DFT results

compound  system  functional  remark  initial-state chemical shift of the Zn 1s binding energy from its mean in the defect-free film [eV]  initial-state Zn 1s core-level binding energy shift relative to the same atom in the defect-free structure [eV]
amorphous InGaZnO₄  Zn atom (bonded to 5 O; 3.78 Å from the defect) at an O vacancy (charge 0; the missing O was bonded to 3 In and 1 Ga; nearest metals Ga at 1.8 Å, In at 2.0 Å, In at 2.3 Å, In at 2.6 Å and Ga at 3.6 Å)  DFT-r2SCAN  not checked against measurements; a learned potential made the glass; it may ionize in a larger cell; with the core hole its sign may differ  0.34  0.18